Computed values

bare Co(0001), surface Co atom (bonded to 9 Co, and to W of the adsorbate; 0.1 Å above the adsorbate-free surface's top heavy atom) beside reacted W(CO)6 (split into C5O5W (on Co) and CO (on Co)), coverage 1.19 per nm²; r²SCAN ΔSCF on r²SCAN+rVV10 geometries (remark: its lab check passed, but had no case like this; other products may be lower; about the mean of a spin-split line); Co 2p3/2 binding energy shift relative to the substrate peak -0.11 eV; Co 2p3/2 BE shift from the substrate line (initial-state part only) -0.03 eV; final-state relaxation term in BE(Co 2p3/2) − BE(substrate Co 2p3/2) -0.08 eV
bare CoSi2(111), ending in a Si-Co-Si trilayer, surface Co atom (bonded to 7 Si, and to 2 C of the adsorbate; 0.2 Å below the adsorbate-free surface's top heavy atom) beside intact adsorbed hexafluoroacetylacetone (enol), coverage 0.91 per nm²; r²SCAN ΔSCF on r²SCAN+rVV10 geometries (remark: its lab check passed, but had no case like this); Co 2p3/2 binding energy shift relative to the substrate peak 0.16 eV; Co 2p3/2 BE shift from the substrate line (initial-state part only) 0.27 eV; final-state relaxation term in BE(Co 2p3/2) − BE(substrate Co 2p3/2) -0.11 eV